At the PBEsol level, Cd$_{\mathrm{Ge}}$ (5-fold site) in post-titanite CaGe$_{2}$O$_{5}$ (1 of 8 replaced) shows a substitution energy of 5.1 eV.
According to SG4, Cu$_{\mathrm{Mg}}$ (site 1 of 5) in Mg$_{15}$Y [P$\bar{6}$m2, #187] (1 of 45 replaced) has a substitution energy of 0.5 eV.
According to PET-MAD-S 1.6 (machine-learned potential), Sn$_{\mathrm{Ta}}$ in TaW$_{2}$Mo$_{3}$ [P4/mmm, #123] (1 of 4 replaced) has a substitution energy of 1.1 eV.
At the PET-OMat-S (machine-learned potential) level, Mn$_{\mathrm{Sc}}$ (site 2 of 5) in YSc$_{5}$InN$_{7}$ [R3m, #160] (1 of 15 replaced) shows a substitution energy of 4.0 eV.
According to vdW-DF-cx, Ba$_{\mathrm{K}}$ in potassium hexafluorotechnetate(IV) (K$_{2}$TcF$_{6}$) [P$\bar{3}$, #147] (1 of 6 replaced) (remark: doubtful: it includes the strain energy of another functional's geometry) has a substitution energy of -2.8 eV.
According to PBEsol, Mg$_{\mathrm{Ni}}$ in B2 nickel monoaluminide (1 of 16 replaced) has a substitution energy of 2.1 eV.
According to r2SCAN, P$_{\mathrm{C}}$ (site 1 of 3) in Nb$_{6}$C$_{3}$N [R3, #146] (1 of 12 replaced) has a substitution energy of 1.1 eV.
At the SCAN+rVV10 level, Br substituting for Te in Sb2Se2Te [R-3m] (1 in 7) (remark: doubtful: it includes the strain energy of another functional's geometry) shows a substitution energy of -0.5 eV.
At the r2SCAN level, Ga$_{\mathrm{Al}}$ in CaCu$_{2}$Al$_{2}$ [I4/mmm, #139] (1 of 10 replaced) shows a substitution energy of 0.0 eV.
According to vdW-DF2, In$_{\mathrm{Y}}$ in Y$_{3}$BiO$_{6}$ [R$\bar{3}$, #148] (1 of 12 replaced) (remark: doubtful: it includes the strain energy of another functional's geometry) has a substitution energy of 6.1 eV.
At the N12 level, Pt$_{\mathrm{Ru}}$ in LaYRu$_{4}$ [F$\bar{4}$3m, #216] (1 of 16 replaced) (remark: doubtful: it includes the strain energy of another functional's geometry) shows a substitution energy of -1.6 eV.
At the r2SCAN+rVV10 level, Hf$_{\mathrm{V}}$ in palmierite-type strontium orthovanadate (1 of 4 replaced) shows a substitution energy of 2.3 eV.
At the revTPSS level, O$_{\mathrm{N}}$ (site 4 of 4) in YSc$_{4}$GaN$_{6}$ [P2/m, #10] (1 of 12 replaced) (remark: doubtful: it includes the strain energy of another functional's geometry) shows a substitution energy of -2.8 eV.
According to rVV10, F substituting for S (site 1 of 3) in TaMoS3Se [Cm] (1 in 18) has a substitution energy of -1.8 eV.
At the PET-OMAD-S (machine-learned potential) level, P substituting for Se (3-fold site) in Co4InSe8 [I-4m2] (1 in 16) shows a substitution energy of 0.5 eV.
At the PET-OMat-S (machine-learned potential) level, Mn$_{\mathrm{Sb}}$ in famatinite (Cu$_{3}$SbS$_{4}$) (1 of 4 replaced) shows a substitution energy of -0.9 eV.
According to HSE06, As$_{\mathrm{Te}}$ (site 1 of 7) in HgZn$_{6}$Te$_{7}$ [P1, #1] (1 of 14 replaced) (remark: doubtful: it includes the strain energy of another functional's geometry) has a substitution energy of 1.3 eV.
According to N12, Sb$_{\mathrm{S}}$ (site 1 of 3) in Ge$_{2}$SSe [P3m1, #156] (1 of 12 replaced) (remark: doubtful: it includes the strain energy of another functional's geometry) has a substitution energy of 1.0 eV.
At the PBEsol level, Lu incorporated on the Sb sublattice in SnSb₂Te₄ [R3̄m] (1 in 8) (remark: doubtful: it includes the strain energy of another functional's geometry) shows a substitution energy of -2.8 eV.
According to N12, Fe$_{\mathrm{Zn}}$ in MgCdZnSe$_{3}$ [Imm2, #44] (1 of 5 replaced) (remark: doubtful: it includes the strain energy of another functional's geometry) has a substitution energy of 1.9 eV.
According to HSE06, Ni$_{\mathrm{Mg}}$ in anti-bixbyite magnesium nitride (1 of 24 replaced) has a substitution energy of 1.7 eV.
At the MS-PBEl level, Nb substituting for Ti in Ti2TaCo3 [P4/mmm] (1 in 8) (remark: doubtful: it includes the strain energy of another functional's geometry) shows a substitution energy of 1.1 eV.
According to r2SCAN, In substituting for Ru in Ru2IrCuAl2 [P4/mmm] (1 in 8) (remark: doubtful) has a substitution energy of 0.0 eV.
According to HSE06, Sn$_{\mathrm{Al}}$ (10-fold site) in LaAl [Cmcm, #63] (1 of 16 replaced) has a substitution energy of -0.5 eV.